Calculated properties

DFT (r2SCAN) gives Ca3IrSi3 in Cmcm a mean interband ε2 from 800 to 2500 nm of 14.

DFT (r2SCAN) gives V3MnRu2 in P4/mmm a mean interband ε2 from 800 to 2500 nm of 38.

DFT (r2SCAN) gives Mn2FePt in I-4m2 a mean interband ε2 from 800 to 2500 nm of 25.

DFT (r2SCAN) gives Y2Rh5SiB2 in P4/mbm a mean interband ε2 from 800 to 2500 nm of 31.

DFT (r2SCAN) predicts that Ti6O in Cmmm has a mean interband ε2 from 800 to 2500 nm of 35.

DFT (r2SCAN) gives Nd5Ge3C in P63/mcm a mean interband ε2 from 800 to 2500 nm of 22.

DFT (r2SCAN) gives Sr3Cu4Sb4 in Immm a mean interband ε2 from 800 to 2500 nm of 6.5.

DFT (r2SCAN) predicts that Y3ScPt12 in P4/mmm has a mean interband ε2 from 800 to 2500 nm of 18.

DFT (r2SCAN) gives Zr2Zn3Sn in Fmmm a mean interband ε2 from 800 to 2500 nm of 25.

DFT (r2SCAN) gives Zr2Ir3Si5 in Ibam a mean interband ε2 from 800 to 2500 nm of 20.

DFT (r2SCAN) gives HfZr2Sn4Sb2 in C2 a mean interband ε2 from 800 to 2500 nm of 41.

DFT (r2SCAN) predicts that TiRhSi in P-62m has a mean interband ε2 from 800 to 2500 nm of 33.

DFT (r2SCAN) predicts that Ho2Mo3Si4 in P21/c has a mean interband ε2 from 800 to 2500 nm of 34.

DFT (r2SCAN) predicts that Zr3IrPdAuZn3 in P-6 has a mean interband ε2 from 800 to 2500 nm of 42.

DFT (r2SCAN) gives SrCuGe2 in Cmcm a mean interband ε2 from 800 to 2500 nm of 21.

DFT (r2SCAN) gives HoTiGe in P4/nmm a mean interband ε2 from 800 to 2500 nm of 18.

DFT (r2SCAN) gives Li5Pd6Sn in Cmmm a mean interband ε2 from 800 to 2500 nm of 41.

DFT (r2SCAN) predicts that MgCoSn3 in C2/m has a mean interband ε2 from 800 to 2500 nm of 42.

DFT (r2SCAN) predicts that BaAuAl2Sn in I4mm has a mean interband ε2 from 800 to 2500 nm of 30.

DFT (r2SCAN) gives D024 ZrPt3 in P63/mmc a mean interband ε2 from 800 to 2500 nm of 22.

DFT (r2SCAN) predicts that CaCuAlGe2 in I-4m2 has a mean interband ε2 from 800 to 2500 nm of 15.

DFT (r2SCAN) gives La2CoN3 in Immm a mean interband ε2 from 800 to 2500 nm of 5.8.

DFT (r2SCAN) predicts that Sc8GeP3Se4 in R-3m has a mean interband ε2 from 800 to 2500 nm of 3.4.

DFT (r2SCAN) predicts that hcp Tm has a mean interband ε2 from 800 to 2500 nm of 22.